Simulation summary

## tin-doped ZrO2 in the polar Pca2_1 phase, Sn on 6.25% of cation sites, (001) film, biaxial strain ε = +2%, one quasi-random cation arrangement in a Zr30Sn2O64 cell
r2SCAN+rVV10 results
remark: not checked against measurements
mean static dielectric constant at fixed strain: 26.9
κ along the surface normal of the film (static, fixed strain): 29.3
direction-averaged optical permittivity: 5.00
εaa(0) at fixed strain, a being the long axis: 21.0
static dielectric constant along b at fixed strain: 30.5
clamped static relative permittivity along the polar axis c: 29.3

## monoclinic (P21/c) Hf0.5Zr0.5O2 with Tb on 6.25% of the cation sites and compensating vacancies on 1.56% of the O sites, stress-free, one quasi-random Hf15Zr15Tb2O63 cell
DFT-PBEsol results
mean static dielectric constant at fixed strain: 19.1
smallest eigenvalue of the static εr tensor at zero strain change: 16.1
intermediate principal static dielectric constant (strain-clamped): 19.7
largest principal static εr at constant strain: 21.5

## polar orthorhombic HfO2 (space group Pca2_1) with 12.5% of the cations replaced by Y and 6.25% by Mo, relaxed lattice parameters and positions (zero stress), one Hf26Y4Mo2O64 SQS, no configurational averaging
r2SCAN+rVV10 results
mean static dielectric constant at fixed strain: 22.9
εaa(0) at fixed strain, a being the long axis: 19.1
static dielectric constant along b at fixed strain: 25.3
clamped static relative permittivity along the polar axis c: 24.2

## rutile-phase TiO2 containing 1 V in place of Ti and 1 N in place of O per 16 formula units, lowest-energy configuration found, relaxed at zero stress, space group Cm, ideal rutile axes a ≤ b, single domain, clamped, 0 K
DFT-PBEsol results
remark: the same calculation in r2SCAN+rVV10 missed its lab check; the cell is polar, so this may be a frozen ferroelectric's response; undoped rutile TiO2 comes out much too soft
mean static dielectric constant ε0: 233
εs along a: 201
b-axis static dielectric constant: 201
static εr along c: 298

## O-deficient, Sc-doped monoclinic Hf0.25Zr0.75O2 (P21/c), 12.5% of cation sites holding Sc and 3.12% of O sites empty for charge neutrality, relaxed lattice parameters and positions (zero stress), one Zr21Hf7Sc4O62 SQS, no configurational averaging
DFT-PBEsol results
mean static dielectric constant at fixed strain: 19.3
smallest eigenvalue of the static εr tensor at zero strain change: 16.5
intermediate principal static dielectric constant (strain-clamped): 20.2
largest principal static εr at constant strain: 21.1

## anion-substituted t-phase Hf0.5Zr0.5O2 (P42/nmc) with 3.12% N and 3.12% F on anion sites, relaxed lattice parameters and positions (zero stress), one Hf16Zr16O60N2F2 SQS, no configurational averaging
DFT-HSE06 results
remark: the same calculation in r2SCAN+rVV10 missed its lab check; the tetragonal cell is distorted, and is tetragonal only on average
mean static dielectric constant at fixed strain: 38.6
smallest eigenvalue of the static εr tensor at zero strain change: 19.4
intermediate principal static dielectric constant (strain-clamped): 39.0
largest principal static εr at constant strain: 57.3

## monoclinic (P21/c) ZrO2 with Ge on 6.25% of the cation sites and Ti on 6.25% of the cation sites, stress-free, one quasi-random Zr28Ge2Ti2O64 cell
DFT (LDA) results
mean static dielectric constant at fixed strain: 21.1
smallest eigenvalue of the static εr tensor at zero strain change: 17.3
intermediate principal static dielectric constant (strain-clamped): 21.8
largest principal static εr at constant strain: 24.2

## aluminum-doped tetragonal Hf0.25Zr0.75O2 (space group P42/nmc) with Al on 6.25% of its cation sites and compensating vacancies on 1.56% of its O sites, relaxed lattice parameters and positions (zero stress), one Zr23Hf7Al2O63 SQS, no configurational averaging
DFT (LDA) results
remark: the same calculation in r2SCAN+rVV10 missed its lab check; the cell is held, and may deform if free
mean static dielectric constant at fixed strain: 39.1
smallest eigenvalue of the static εr tensor at zero strain change: 20.7
intermediate principal static dielectric constant (strain-clamped): 43.3
largest principal static εr at constant strain: 53.5

## BaTiO3 (perovskite, 8 f.u.) with 1 Al-for-Ti and 1 Nb-for-Ti substitutions, lowest-energy config. found, zero-stress cell, s.g. Cm, pc axes a ≤ b ≤ c, monodomain, const. strain, 0 K
DFT-PBEsol results
remark: the same calculation in r2SCAN+rVV10 missed its lab check; the cell is polar, so this may be a frozen ferroelectric's response
mean static dielectric constant ε0: 71.8
εs along a: 83.0
b-axis static dielectric constant: 83.0
static εr along c: 49.3

## tetragonal (P42/nmc) HfO2 with La on 6.25% of the cation sites and compensating vacancies on 1.56% of the O sites, with the dopants filling adjacent cation planes in turn, normal to the polar phase's b axis, stress-free, Hf30La2O63 cell
DFT-PBEsol results
remark: the same calculation in r2SCAN+rVV10 missed its lab check; the tetragonal cell is distorted, and is tetragonal only on average
mean static dielectric constant at fixed strain: 31.7
smallest eigenvalue of the static εr tensor at zero strain change: 24.9
intermediate principal static dielectric constant (strain-clamped): 28.7
largest principal static εr at constant strain: 41.5

## P21/c monoclinic phase of ZrO2 with Sc dopants on 12.5% of cation sites and Mo co-dopants on 6.25%, relaxed lattice parameters and positions (zero stress), one Zr26Sc4Mo2O64 SQS, no configurational averaging
DFT (LDA) results
mean static dielectric constant at fixed strain: 20.9
smallest eigenvalue of the static εr tensor at zero strain change: 16.8
intermediate principal static dielectric constant (strain-clamped): 21.7
largest principal static εr at constant strain: 24.1

## P21/c monoclinic phase of HfO2 with Sr dopants on 6.25% of cation sites and Mo co-dopants on 6.25%, relaxed lattice parameters and positions (zero stress), one Hf28Sr2Mo2O64 SQS, no configurational averaging
DFT-r2SCAN results
mean static dielectric constant at fixed strain: 20.8
smallest eigenvalue of the static εr tensor at zero strain change: 16.6
intermediate principal static dielectric constant (strain-clamped): 21.9
largest principal static εr at constant strain: 24.0